crystal & space group & system & theory & remark & result \\
\hline
ordered LuTa$_{0.5}$Nb$_{0.5}$O$_{4}$ & P2 & neutral V$_{\mathrm{Lu}}$ defect (site 2 of 2), 24-atom supercell & mBJ & - & net spin moment of the cell 3 μB; largest spin moment on one atom 0.572 μB \\
ZnSe & - & (110) film, about 12 Å thick, with Te for the outermost Se & WC & - & calculated band gap 1.29 eV \\
boron antimonide (BSb) & - & Al$_{\mathrm{B}}$ defect in a sheet, site fraction 1/16 & PW91 & doubtful & electron affinity 3.85 eV \\
TiMo4 & Fmmm & - & PBE & - & calculated band gap 0.00 eV \\
Ga8P3As3Sb2 & Pm & neutral Ga vacancy (site 6 of 8), 32-atom cell & r2SCAN & - & mean outward shift of the defect site's first shell of neighbours -0.240 Å; largest shift of a host atom 0.531 Å \\
TiSn2S3Se3 & - & sheet & SevenNet-l3i5 (machine-learned potential) & - & formation energy -0.64 eV per atom \\
Co1 Pt3 Si4 & Pm & neutral Si$_{\mathrm{i}}$ defect, 32-atom supercell & r2SCAN+rVV10 & - & density of states within about 0.4 eV of the Fermi level 0.260 states/eV per atom \\
elpasolite-type Cs$_{2}$AgInF$_{6}$ & - & (110) facet, 12.7 Å thin film & PET-MAD-S 1.6 (machine-learned potential) & - & surface energy 0.40 J/m² \\